Calculated properties

With r2SCAN meta-GGA, we obtain for SrMg₃Pt₂ (space group #12) a shortest Mg–Pt distance of 2.58 Å and a shortest Sr–Pt distance of 3.32 Å.

Calculations on Fr₂CaSnCl₆ (space group #225) with r²SCAN+rVV10 yield a Sn 5s orbital occupancy per atom of 1.9, an occupied Sn 5s band centre relative to the VBM of -4.23 eV, a Sn 5p orbital occupancy per atom of 1.3, a Cl 3p orbital occupancy per atom of 5.7 and an occupied Cl 3p band centre relative to the VBM of -2.41 eV.

Calculations on TlSmMo₂O₈ (space group #60) with r2SCAN meta-GGA yield a shortest Mo–O distance of 1.73 Å, a shortest Sm–O distance of 2.34 Å and a shortest Tl–O distance of 2.79 Å.

With r²SCAN+U, we obtain for K₂Sr₂PuO₆ (space group #12) an EFG tensor eigenvalue Vzz for K of -3.17 ×10²¹ V/m², an asymmetry parameter of the electric field gradient at K of 0.13, a magnitude of e²qQ/h at the K site of 4.62 MHz, a position of the highest-frequency peak in the potassium NQR spectrum of 2.32 MHz, an EFG tensor eigenvalue Vzz for Sr of 8.82 ×10²¹ V/m² and an asymmetry parameter of the electric field gradient at Sr of 0.28.